Calculated properties

crystal	symmetry	system	functional	remark	result
Sr-Sn-Pb compound SrSnPb2	P4/mmm, No. 123	-	WC	doubtful	density of states within about 0.4 eV of the Fermi level 0.456 states/eV per atom
SnGe3	P63mc	neutral Sn vacancy, 32-atom cell	PBE	-	density of states within about 0.4 eV of the Fermi level 0.232 states/eV per atom
Ti-Ag compound TiAg	P4/nmm, No. 129	-	LDA	-	density of states within about 0.4 eV of the Fermi level 0.552 states/eV per atom
Ti-Zn-Rh compound Ti2Zn3Rh3	Fmmm, No. 69	-	PBEsol	-	density of states within about 0.4 eV of the Fermi level 0.561 states/eV per atom
GaAlBi2	P3m1	under +2% of biaxial strain in the (0001) plane	PBEsol	-	density of states within about 0.4 eV of the Fermi level 0.094 states/eV per atom
fluorite-type nickel disilicide	-	Cu(Ni), 25% Cu-doped	PBEsol	-	density of states within about 0.4 eV of the Fermi level 0.323 states/eV per atom
zirconium tantalum carbide ZrTaC2	R-3m, No. 166	Zr(Ta)×, supercell size: 28 atoms	PBE	-	density of states within about 0.4 eV of the Fermi level 0.262 states/eV per atom
palladium indium selenide Pd8In2Se	P4/mmm, No. 123	Sn(In), 25% Sn-doped	PW91	-	density of states within about 0.4 eV of the Fermi level 0.348 states/eV per atom
manganese iron tantalum oxide MnFeTa2O8	Cm, No. 8	-	PBEsol	doubtful	density of states within about 0.4 eV of the Fermi level 0.278 states/eV per atom; spin polarisation near the Fermi level -27.20 %
AuLi3	Fm-3m	Pt substituting for Au, 1 in 8	r²SCAN	-	density of states within about 0.4 eV of the Fermi level 0.295 states/eV per atom
tin germanide SnGe7	Amm2, No. 38	Tl(Sn), on 1 of 4 sublattice sites	GFN1-xTB (tight binding)	-	density of states within about 0.4 eV of the Fermi level 0.131 states/eV per atom
Zr2FeB2	P4/mbm	C substituting for B, 25% C	PBE+D2	-	density of states within about 0.4 eV of the Fermi level 0.496 states/eV per atom; spin polarisation near the Fermi level 30.90 %; net spin moment of the cell 1.196 μB; largest spin moment on one atom 0.848 μB